Ru substituting for Ti at the coincidence interface of C54 TiSi2(001) with Ti-terminated TiN(111), area per solute 1.38 nm², commensurate at 7:19 surface cells, twist angle of 4.2°, in-plane strains of -3.1% and -3.6% in TiN, lattice axes labelled a < b < c by GGA-PBEsol (remark: not checked against measurements; an idealized interface, with no sites tried inside the TiN; the host has moments that may be an artifact; the interface was relaxed in a higher electronic state) → lowest segregation energy, referenced to a substitutional site in bulk TiSi2 (negative values favour segregation) -1.01 eV